Compound & Functional & Remark & Result & experiment \\
\hline
Ge0.625Si0.375/Ge interface (substrate: Si(001)) & HSE06 + spin-orbit coupling & - & conduction band offset (Ge relative to Ge0.625Si0.375) 0.169 eV; valence band offset (Ge0.625Si0.375 relative to Ge) -0.406 eV; computed energy gap of Ge0.625Si0.375 0.693 eV; computed energy gap of Ge 0.455 eV & - \\
Ge0.5625Si0.4375/Ge interface (substrate: Si(001)) & HSE06 + spin-orbit coupling & - & conduction band offset (Ge relative to Ge0.5625Si0.4375) 0.195 eV; valence band offset (Ge0.5625Si0.4375 relative to Ge) -0.473 eV; computed energy gap of Ge0.5625Si0.4375 0.733 eV; computed energy gap of Ge 0.455 eV & - \\
Mg0.8125Zn0.1875Se/ZnTe interface (substrate: InP(001)) & HSE06 + spin-orbit coupling & - & conduction band offset (ZnTe relative to Mg0.8125Zn0.1875Se) 0.581 eV; valence band offset (Mg0.8125Zn0.1875Se relative to ZnTe) -1.780 eV; computed energy gap of Mg0.8125Zn0.1875Se 3.220 eV; computed energy gap of ZnTe 2.021 eV & - \\
ZnTe0.3125Se0.6875/Ge interface (substrate: GaAs(110)) & HSE06 + spin-orbit coupling & this method failed a lab check: barrier for electrons & conduction band offset (Ge relative to ZnTe0.3125Se0.6875) -0.238 eV & - \\
AlP0.875As0.125/GaP0.625As0.375 interface (substrate: AlAs0.1875P0.8125(110)) & HSE06 + spin-orbit coupling & - & conduction band offset (GaP0.625As0.375 relative to AlP0.875As0.125) 0.593 eV; valence band offset (AlP0.875As0.125 relative to GaP0.625As0.375) -0.746 eV; computed energy gap of AlP0.875As0.125 2.165 eV; computed energy gap of GaP0.625As0.375 2.011 eV & - \\
GaN/Ga0.75Al0.25N interface (substrate: ZnO(0001)) & HSE06 + spin-orbit coupling & - & conduction band offset (Ga0.75Al0.25N relative to GaN) 0.270 eV; computed energy gap of GaN 3.036 eV; computed energy gap of Ga0.75Al0.25N 3.445 eV & the interface of GaN with Al0.25Ga0.75N: conduction band offset = 0.36 eV (in size) \\
Al0.9375In0.0625N/Al0.6875In0.3125N interface (substrate: GaN(0001)) & HSE06 + spin-orbit coupling & - & conduction band offset (Al0.6875In0.3125N relative to Al0.9375In0.0625N) -1.234 eV; computed energy gap of Al0.9375In0.0625N 4.718 eV; computed energy gap of Al0.6875In0.3125N 2.908 eV & - \\
ZnTe/MgTe0.5625S0.4375 interface (substrate: ZnTe(001)) & HSE06 + spin-orbit coupling & - & conduction band offset (MgTe0.5625S0.4375 relative to ZnTe) -0.043 eV; valence band offset (ZnTe relative to MgTe0.5625S0.4375) 0.933 eV; computed energy gap of ZnTe 1.989 eV; computed energy gap of MgTe0.5625S0.4375 2.880 eV & - \\
GaSb/InSb0.3125As0.6875 interface (substrate: InAs(110)) & HSE06 + spin-orbit coupling & - & conduction band offset (InSb0.3125As0.6875 relative to GaSb) -0.765 eV; valence band offset (GaSb relative to InSb0.3125As0.6875) 0.225 eV; computed energy gap of GaSb 0.619 eV; computed energy gap of InSb0.3125As0.6875 0.079 eV & - \\
Sr0.5Ba0.5ZrO3/SrZrO3 interface (substrate: Sr0.5Ba0.5ZrO3(001)) & a dielectric-dependent hybrid + spin-orbit coupling & this method failed a lab check: barrier for electrons & conduction band offset (SrZrO3 relative to Sr0.5Ba0.5ZrO3) 0.297 eV & - \\
Hg0.5Zn0.5S/ZnSe on GaAs(001) & HSE06 + spin-orbit coupling & - & conduction band offset (ZnSe relative to Hg0.5Zn0.5S) 1.048 eV; valence band offset (Hg0.5Zn0.5S relative to ZnSe) -0.306 eV; computed energy gap of Hg0.5Zn0.5S 1.577 eV; computed energy gap of ZnSe 2.318 eV & - \\
In0.4375Ga0.5625P/AlAs on GaAs(001) & HSE06 + spin-orbit coupling & - & conduction band offset (AlAs relative to In0.4375Ga0.5625P) -0.077 eV; valence band offset (In0.4375Ga0.5625P relative to AlAs) 0.094 eV; computed energy gap of In0.4375Ga0.5625P 1.955 eV; computed energy gap of AlAs 1.971 eV & - \\